DFT results

| Compound | Symmetry | System | Method | Remark | E_form [eV atom⁻¹] |
|---|---|---|---|---|---|
| Cd₃Pt | I4/mmm | - | PET-OMat-S (machine-learned potential) | - | -0.20 |
| AsB₂In₂N₃ | P3m1 | - | HSE | doubtful: it includes the strain energy of another functional's geometry | 0.21 |
| Be₂Cd₃Se₄Te | Imm2 | - | PET-OMAD-S (machine-learned potential) | - | -0.54 |
| FeLa₂Te | R3̄m | - | LAK | doubtful: it includes the strain energy of another functional's geometry | -0.55 |
| BaBiO₆ScSr | R3 | - | GGA-PBEsol | - | -2.54 |
| CuPb₄Se₂Te₃ | I4mm | - | GGA-PBEsol | - | -0.24 |
| Ga₅LaSc₄ | P4/mmm | - | r²SCAN | - | -0.64 |
| C₄MoNbSi₂ | P3m1 | ordered P3m1 structure with 10% unlike-atom pairs | GGA-PBEsol | - | 0.14 |
| W2FeB2 | P4/mbm | - | SevenNet-0 (machine-learned potential) | - | -0.47 |
| BaLu₂O₆Sr₂ | I4/mmm | - | MACE-MPA-0+D3(BJ) (machine-learned potential) | - | -3.26 |
| F₆FeHf | R3̄ | - | GGA-PBEsol | - | -3.13 |
| ordered Cd₀.₂₅Mg₀.₅Zn₀.₂₅Te | Pmm2 | - | LDA | - | -0.54 |
| AsK₃P₂ | C2/c | - | GGA-PBEsol | - | -0.28 |
| ordered Si₀.₅Ge₀.₅ | P4₃22 | - | LDA | doubtful: it includes the strain energy of another functional's geometry | 0.01 |
| NbS3-I | P-1 | - | rev-vdW-DF2 | - | -0.97 |
| Au₆CrHf | P4/mmm | - | GGA-PBEsol | not the ground state | -0.09 |
| AlInNSb | Pmc2₁ | - | MS2 | doubtful: it includes the strain energy of another functional's geometry | -0.20 |
| Co₆Ge₄Pt | P3m1 | - | optB86b-vdW | - | -0.09 |
| C₁₂H₄Sb₂Se₂ | P1̄ | - | HSE06+D3(BJ) | doubtful: it includes the strain energy of another functional's geometry | 0.50 |
| ZrB12 | Fm-3m | - | r²SCAN | - | -0.23 |
| AuBa₄Cu₂ | P1 | P1 site ordering | r²SCAN | - | -0.17 |
| ordered SnS₀.₂₅Se₀.₅Te₀.₂₅ | I4̄m2 | - | WC | doubtful: it includes the strain energy of another functional's geometry | -0.37 |
| Ga₂MoTi₃ | Cmmm | - | HSE | - | -0.49 |
| K₂LiP | Cmcm | - | HSE | - | -0.42 |